[DFT (r2SCAN)] HfCoRh2 (P4/mmm): spontaneous magnetization = 0.48 T, DOS spin polarization at E_F = -50 %
[DFT (r2SCAN)] CoNiGa3 (P2/m): spontaneous magnetization = 0.037 T, DOS spin polarization at E_F = 17 %
[DFT (r2SCAN)] V4GaGeN2 (P-6m2): spontaneous magnetization = 0.036 T, DOS spin polarization at E_F = -9 %
[DFT (r2SCAN)] Ca2CoNi2As3 (Immm): spontaneous magnetization = 0.058 T, DOS spin polarization at E_F = 1 %
[DFT (r2SCAN)] ScTiCo4 (F-43m): spontaneous magnetization = 0.58 T, DOS spin polarization at E_F = -20 %
[r2SCAN+U+rVV10] LiWCl6 (P1): spontaneous magnetization = 0.031 T
[r2SCAN+U] BaVO3 (C2221): spontaneous magnetization = 0.18 T
[r2SCAN+U] NaPbCrF6 (P-31c): spontaneous magnetization = 0.26 T
[r2SCAN+rVV10] Rb3Ce2ScS6 (C2/m): spontaneous magnetization = 0.070 T
[DFT (r2SCAN)] Ce5Th3N8 (R-3m): spontaneous magnetization = 0.18 T, DOS spin polarization at E_F = 52 %
[r2SCAN+U] NiTi4O4(PO4)4 (P21/c): spontaneous magnetization = 0.13 T
[r2SCAN+U] Ra2YCo3O7 (P2/m): spontaneous magnetization = 0.16 T, DOS spin polarization at E_F = 36 %